DFT results

Crystal	System	Theory	Remark	Result
otherwise H-covered Si(110)	band of the antisymmetric Si-Cl stretch of Cl bonded to Si (one mode per cell) at the reacting site after the step SiHCl3(g) → SiHCl2* + Cl* (at two bonded surface atoms (bare Ge and bare Ge)), 1.3 nm² cell	DFT-PBEsol	not checked against measurements; the product may have lower forms; rough, from few k-points	in-plane infrared intensity Ix + Iy per cell 130 km/mol
α-cristobalite SiO2(101) with 4.9 single silanols per nm²	band of the bend of OH bonded to Si (mixed with the Si-O stretch of OH bonded to Si; motion of the slab's own bonds; the higher in wavenumber of 2 such; 2 modes per cell) at the reacting site before the step O-SiMe3* + SiCl4 → O-SiCl3* + SiMe3Cl (earlier: SiMe3(NMe2) binds at O-H and loses NMe2 as HNMe2), 1.6 nm² cell	r2SCAN+rVV10	not checked against measurements	IR band intensity per simulation cell (electric field along the surface normal) 0.5 km/mol
clean Ru(0001)	band of the antisymmetric C-H stretch of CH3 bonded to C (2 modes per cell) at the reacting site before the step Et* + H* → C2H6 (earlier: C2H6 dissociates at a bond to H), 1.0 nm² cell	r2SCAN+rVV10	not checked against measurements	IR band intensity per simulation cell (electric field along the surface normal) 3.3 km/mol
aminated monoclinic HfO2(001) with surface densities of 3.8 bridging NH2/nm² and 3.8 bridging OH/nm²	band of the twist of NH2 bonded to two Hf (one mode per cell) at the reacting site after the step N-H* + MoO2Cl2 → N-MoO2Cl* + HCl, 1.1 nm² cell	DFT-PBEsol	not checked against measurements; the product may have lower forms	IR band intensity per simulation cell (electric field along the surface normal) 0.6 km/mol